Computed values

Within r2SCAN with semicore states, an O atom (bonded to 1 In, 1 Ga and 1 Zn at 1.84 to 2.19 Å) in melt-quenched amorphous InGaZnO4 (quench rate 3 K/ps) (undefected host, quenched structure no. 1) (remark: such values missed their lab check; a learned potential made the glass) is found to have a ¹⁷O NMR quadrupolar coupling parameter C_Q of -2.48 MHz.